alpha-Al₂O₃ in No. 167, nearest-neighbor Ga_Al–Ga_Al pair, charge +1, spin 1/2, about C1 symmetry, nucleus: Al with 6 O at 1.82 to 1.99 Å, 1.86 Å from the atom with the most spin by PBEsol on HSE06 geometries => quadrupole coupling constant C_Q(²⁷Al) -3.13 MHz, integrated spin magnetization in the atom's Voronoi volume -0.004 electrons